diamond cubic Si, pair made of substitutional gold and the vanadium interstitial, charge -1, spin 3/2, about C3v symmetry, nucleus: V with 9 Si at 2.49 to 2.72 Å and 1 Au at 2.61 Å, part of the defect and with the most spin by PBEsol on HSE06 geometries (remark: transition-metal guests' couplings missed their lab check; sensitive to the k-mesh; rough, as it's sensitive to the k-mesh; the orbital term is left out, and may be large) → Fermi contact contribution to the ⁵¹V hyperfine coupling 8.72 MHz, ⁵¹V anisotropic hyperfine coupling constant b (A∥ = A_iso + 2b) -9.44 MHz
Ge [#227], Ge-site O at the (111) ISF, in the q = 0 charge state by r2SCAN (VASP) → relaxation volume far from the fault -12.6 Å3
CoAl [Pm-3m], Br trapped at a vacancy of Co by PBEsol on rescaled r2SCAN geometries (remark: not checked against measurements; run without spin, though r2SCAN would give the crystal moments; the small cell strains the interstitial, raising its energy) → base-10 logarithm of the number of vacancies per host atom needed to bind half of the bromine atoms at 100 °C -69.6, base-10 logarithm of the number of vacancies per host atom needed to bind half of the bromine atoms at 400 °C -38.6, base-10 logarithm of the number of vacancies per host atom needed to bind half of the bromine atoms at 800 °C -24.2
zinc indium gallium oxide (ZnInGaO₄) [#160], manganese-on-gallium substitution (MnGa), ordered structure, neutral charge state, 4 unpaired electrons, defect concentration 1×10²⁰ cm⁻³ by PBEsol (partly with r2SCAN force constants) + T-matrix and Boltzmann transport (remark: the same calculation in r2SCAN missed its lab check; leaves out scattering by the defect's spin or reorientation; the real, disordered material conducts heat much less well) → mean phonon-defect scattering rate τ⁻¹ at 0.5 THz from the mass perturbation VM alone 0.00029 ns⁻¹, mean phonon-defect scattering rate τ⁻¹ at 1 THz from the mass perturbation VM alone 0.0046 ns⁻¹, mean phonon-defect scattering rate τ⁻¹ at 1.5 THz from the mass perturbation VM alone 0.026 ns⁻¹, mean phonon-defect scattering rate τ⁻¹ at 2 THz from the mass perturbation VM alone 0.066 ns⁻¹, mean phonon-defect scattering rate τ⁻¹ at 3 THz from the mass perturbation VM alone 0.16 ns⁻¹, mean phonon-defect scattering rate τ⁻¹ at 4 THz from the mass perturbation VM alone 0.95 ns⁻¹
hexagonal La2O3 [P-3m1], N on O's site next to Sr on La's site, charge +3, spin 1/2, on the O site with 4 La at a mean 2.39 Å, about C1 symmetry, nucleus: N with 2 O at 1.35 Å, 1 Sr at 2.66 Å and 3 La at 2.68 to 3.29 Å, part of the defect and with the most spin by PBEsol on HSE06 geometries → ¹⁴N isotropic hyperfine coupling constant 20.2 MHz, axial part b of the ¹⁴N hyperfine interaction (A∥ = a_iso + 2b) 30.5 MHz, ¹⁴N nuclear quadrupole coupling constant 4.68 MHz, ∫(ρ↑ − ρ↓) dV over the atom's Voronoi cell 0.520 electrons
B diffusion along the Σ3 (112)[1-10] symmetric tilt grain boundary in fcc Rh by DFT-r2SCAN (remark: this method missed its lab check) → sum of migration energy along [11̄0] and any defect formation energy 1.05 eV, sum of migration energy along [111̄] and any defect formation energy 2.71 eV, activation energy difference relative to bulk diffusion, along the easiest direction -1.11 eV, ΔQ + E_seg for the direction of lowest activation energy, with ΔQ = Qgb − Q_bulk -2.19 eV
m-HfO₂, aluminum–copper defect pair (Al(Hf)–Cuᵢ), charge -1, spin 1/2, about C1 symmetry, nucleus: Hf with 7 O at 2.04 to 2.27 Å, 4.53 Å from the atom with the most spin by PBEsol on HSE06 geometries (remark: hardly checked against measurements for such a metal; this charge is never the stable one; the orbital term is left out, and may be large; the isotropic part lacks core polarization) → ¹⁷⁷Hf isotropic hyperfine parameter a_iso 39.9 MHz, ¹⁷⁷Hf anisotropic hyperfine parameter b (A∥ = a + 2b) 1.10 MHz
a-SiO_x with x = 1.75 (simulation cell: Si₄₀O₇₀), one NH3 molecule, site of lowest insertion energy in one supercell, nearest atom of the unperturbed glass 2.69 Å from its center, tightest contact N–Si 2.46 Å by PBE0-D3(BJ) on r2SCAN+rVV10 geometries (remark: not checked against measurements; the glass is a bond-switching model) → E_sol (vs. free gas, < 0 if bound) -0.68 eV
adsorbed Au monomer at a type-B step (triangular microfacet) on Ag(111) by DFT-PBEsol → energy change for attachment to the step from the lower terrace, relative to the terrace site -0.625 eV
near-interface oxygen vacancy at Al₂O₃/4H-SiC(0001), 5.4 Å into the amorphous Al2O3 from interface 1, the Si face, (0001), of 4H-SiC against Al2O3, total charge +1, reaction: H in the O vacancy → the vacancy + H on a nearby anion by DFT-r2SCAN (remark: one path at one site in one model; the products have a lower arrangement; not checked against measurements) → activation energy of the reverse reaction 1.23 eV, reaction energy 1.05 eV
HfSiO4 [I41/amd], Cd on Hf's site by DD-RSH-CAM (remark: a charge may not be stable) → emission linewidth at room temperature for electron capture by the -1 charge state 0.83 eV
gas-phase oxidative addition Pt(CH3)2(cod) + HBr → PtH(CH3)2(cod)Br, cod: 1,5-cyclooctadiene by ωB97X-D3(BJ) → atomic charge of Pt in the first reactant from Hirshfeld population analysis 0.36 e, length of the bromine–hydrogen bond that reacts in the second reactant 1.42 Å, BO_Mayer(Br–H) of the reacting bond in reactant 2 0.99, Hirshfeld charge at the Br center of the second reactant -0.10 e
a-InGaZnO (In:Ga:Zn = 10:1:1), O atom (bonded to 3 In and 1 Zn; 3.36 Å from the defect) at an O vacancy holding one H (charge +1; as H on metal; the missing O was bonded to 4 In; nearest metals In at 2.0 Å, In at 2.5 Å, In at 2.6 Å, In at 3.4 Å and In at 4.2 Å) by DFT-r2SCAN (remark: not checked against measurements; a learned potential made the glass; without the cell's charged background, about 0.2 eV higher per unit of positive charge; with the core hole its sign may differ) → initial-state chemical shift of the O 1s binding energy from its mean in the defect-free film -0.11 eV, initial-state oxygen 1s core-electron binding energy minus that of the same atom without the defect -0.08 eV
low-cristobalite SiO₂(101) with 4.9 single silanol groups per square nanometre, reaction O-Co(C5H5)* + HCOOH → O-Co(O2CH)* + CpH (co-reactant's ligand exchange; following O-H* + CoCp2 → O-Co(C5H5)* + CpH; the grafted Co is bonded to one O and one OH of the surface), 1.63 nm² surface cell by r2SCAN+rVV10 (remark: the reference surface isn't in its lowest form) → Co-O bond length of the newly formed bond in the product 2.03 Å
cubic InP [#216], oxygen–silicon defect pair (OP–SiIn), charge +1, spin 1/2, about Cs symmetry, nucleus: In with 4 P at 2.55 to 2.58 Å, 4.17 Å from the atom with the most spin, mean of 2 alike by DFT-HSE06 (remark: this charge is never the stable one) → ∫(ρ↑ − ρ↓) dV over the atom's Voronoi cell 0.009 electrons, PAW-sphere s spin population of the atom 0.002 electrons, p-orbital spin population in the atom's PAW sphere 0.005 electrons, d-projected spin magnetization within the atom's PAW sphere 0.002 electrons
alpha-Al2O3 [R-3c], interstitial Ni, net spin 1 μB at charge +1 and 0 μB at charge 0 by HISS + one-dimensional multiphonon theory with HSE06 coupling (remark: one vibration describes it poorly; near or past the s-wave limit, so it only shows fast capture; such values missed their lab check badly, and real capture can be far faster) → direct multiphonon-emission cross section for conduction-band electron capture at room temperature, q = +1 3.2e-12 cm²